Simulation summary

| crystal | case | functional | remark | result |
|---|---|---|---|---|
| HexSH adsorbed on amorphous Si3N4 with 4.3 NH2 and 4.3 NH per nm² | coverage 0.86 per nm², intact | rev-vdW-DF2//r²SCAN+rVV10 | not checked against measurements; one small patch, and a learned potential made the glass; the surface is metastable, as it has a lower form | E_slab+ads − E_slab − E_ads,free -0.81 eV |
| C2H2/a-HfO2 with 6.7 surface OH groups per nm² | coverage 0.84 per nm², intact | RPBE-D3//r²SCAN+rVV10 | not checked against measurements; one small patch, and a learned potential made the glass | E_slab+ads − E_slab − E_ads,free -0.50 eV |
| amorphous SiO2 with 4.1 F per nm², with adsorbed HCOOH | coverage 0.69 per nm², intact | HSE06-D3//r²SCAN+rVV10 | not checked against measurements; one small patch, and a learned potential made the glass; the surface is metastable, as it has a lower form | E_slab+ads − E_slab − E_ads,free -0.40 eV |
| CO2(ads) on bare α-phase Al2O3(0001) | coverage 0.73 per nm², intact | ωB97M-V//r²SCAN+rVV10 | - | E_slab+ads − E_slab − E_ads,free -1.54 eV |
| 1,2,4-triazole adsorbed on hydroxylated anatase TiO2(001), with 4.7 terminal OH per nm² | coverage 0.78 per nm², intact | rev-vdW-DF2//r²SCAN+rVV10 | not checked against measurements; the real surface's reconstruction is left out | E_slab+ads − E_slab − E_ads,free -0.94 eV |
| HCl adsorbate on Si(111) with a complete Si–H termination layer | coverage 0.87 per nm², intact | RPA+rSE@PBEsol//r²SCAN+rVV10 | not checked against measurements | E_slab+ads − E_slab − E_ads,free -0.11 eV |
| HfF4 on the bare TiN(100) surface | coverage 0.86 per nm², intact | rev-vdW-DF2 | the same calculation in r2SCAN+rVV10 missed its lab check | E_slab+ads − E_slab − E_ads,free -2.48 eV |
| MoOI4_ads on molybdenum (321) | - | rev-vdW-DF2 | this method missed its lab check; some starts fell apart, so it may be short-lived | chemisorption or physisorption energy (negative if bound) -8.48 eV; ΔE_f [Mo(s), HI(g), H2O(g), H2(g) reference] -9.46 eV |
| ClF3/fluorinated w-ZnO(10-10) (11.9 F nm⁻²) | coverage 0.75 per nm², intact | rev-vdW-DF2//r²SCAN+rVV10 | not checked against measurements; the surface is metastable, as it has a lower form; at best metastable, as a reacted form is lower in r2SCAN+rVV10 | E_slab+ads − E_slab − E_ads,free -0.57 eV |
| MoO2Cl2 adsorbed on Ru(0001) precovered with 1 ML H in fcc hollows | coverage 0.99 per nm², intact | vdW-DF2 | not checked against measurements | E_slab+ads − E_slab − E_ads,free -0.39 eV |
| atomic F adsorbed on Si-terminated ZrSi2(021) (axes c < a < b) | - | r²SCAN+rVV10//rev-vdW-DF2 | the same calculation in rev-vdW-DF2 missed its lab check | chemisorption or physisorption energy (negative if bound) -5.29 eV; energy of formation from HF(g) and H2(g) -1.62 eV |
| HfF4/β-Mo2N(001) (clean surface) | coverage 0.69 per nm², intact | vdW-DF2 | the same calculation in r2SCAN+rVV10 missed its lab check; the surface is metastable, as it has a lower form | E_slab+ads − E_slab − E_ads,free -1.95 eV |
| CO over Ir(111) partly covered by a (2×2) O adlayer of one-quarter monolayer in fcc threefold hollows | coverage 0.98 per nm², intact | vdW-DF2 | not checked against measurements | E_slab+ads − E_slab − E_ads,free -1.65 eV |
| SiH2Cl2 adsorbed on Co/Si-terminated CoSi(100) precovered with 8.5 Cl per nm² | 1.17 nm² cell | RPBE//rev-vdW-DF2 | the same calculation in rev-vdW-DF2 missed its lab check on clean surfaces; the surface itself rearranges; it may split as it lands | chemisorption or physisorption energy (negative if bound) 0.16 eV |
| CO precursor or reactant on an unpassivated monoclinic ZrO2(-111) surface | coverage 0.75 per nm², intact | r²SCAN+rVV10 | - | E_slab+ads − E_slab − E_ads,free -0.56 eV |
| SiCl4 adsorbed on Si-terminated PtSi(011) (axes b < a < c) precovered with 15.8 Si per nm² | 1.58 nm² cell | rev-vdW-DF2 | this method missed its lab check on clean surfaces; the search may have missed a lower arrangement of the layer | chemisorption or physisorption energy (negative if bound) -0.44 eV; change in adsorption energy relative to the clean surface (positive = weaker binding) -0.05 eV |